Simulation summary

With r²SCAN, we obtain for the (101) surface of Hf4FePt (P4/mcc) (4.2 Å film) a density of states N(E) averaged over approximately E_F ± 0.2 eV of 1.102 states/eV per atom.

With r²SCAN, we obtain for the (11-20) face of hexagonal Pd3 Pt1 (No. 187) (4.1 Å film) a density of states N(E) averaged over approximately E_F ± 0.2 eV of 2.173 states/eV per atom.

Calculations on TaMo2CN2 (P-6m2) with GAM yield a density of states N(E) averaged over approximately E_F ± 0.2 eV of 0.339 states/eV per atom.

Calculations on a slab model of the (010) surface of Mo1 Pt5 (about 12 Å thick) with v2-sregTM yield a density of states N(E) averaged over approximately E_F ± 0.2 eV of 1.244 states/eV per atom.

With r²SCAN, we obtain for a (101) film of VPd3Cu2 (about 13 Å thick ({301} on the underlying tetragonal axes), with Zn for the outermost Cu) a density of states N(E) averaged over approximately E_F ± 0.2 eV of 0.648 states/eV per atom.

Calculations on a slab model of the (10-10) surface of In3 Ir2 Mg3 Pd1 (about 13 Å thick (on the ordered crystal's own axes), with Ga for the outermost In) with LDA yield a density of states N(E) averaged over approximately E_F ± 0.2 eV of 0.384 states/eV per atom.

Calculations on a slab model of the (0001) surface of lanthanum metal (about 15 Å thick) with r²SCAN yield a density of states N(E) averaged over approximately E_F ± 0.2 eV of 2.331 states/eV per atom.

Calculations on the (110) face of cubic Rh1 Sc2 Zn1 (No. 225) (11.5 Å film) with optB86b-vdW (remark: doubtful) yield a density of states N(E) averaged over approximately E_F ± 0.2 eV of 0.726 states/eV per atom.

Calculations on a (100) film of LuZnSn2 (about 8 Å thick, with Sc for the outermost Lu) with r²SCAN yield a density of states N(E) averaged over approximately E_F ± 0.2 eV of 0.588 states/eV per atom.

With HSE06, we obtain for FeIr2 (P-3m1) a density of states N(E) averaged over approximately E_F ± 0.2 eV of 0.640 states/eV per atom, a spin polarisation near the Fermi level of -7.96 % and a maximum site-projected spin moment of 3.429 μ_B.

Calculations on the (001) face of NaCl-type neptunium monoselenide (11.4 Å film) with PBEsol yield a density of states N(E) averaged over approximately E_F ± 0.2 eV of 3.817 states/eV per atom, a spin polarisation near the Fermi level of 88.13 % and a maximum site-projected spin moment of 3.710 μ_B.

With HSE06, we obtain for the (11-20) face of trigonal C1 Hf1 Te1 Zr1 (No. 164) (5.2 Å film) a density of states N(E) averaged over approximately E_F ± 0.2 eV of 0.417 states/eV per atom.